First-principles data

compound; case; theory; Ag–O(sulphuryl) bond length [Å]
Ag(SO4)2³⁻ ion in water solution; "linear, singlet, ligand bound by 2 sulfuryl O; ligand, in any protonation state: sulfate"; B3LYP-D4/C-PCM with no outer waters; 2.119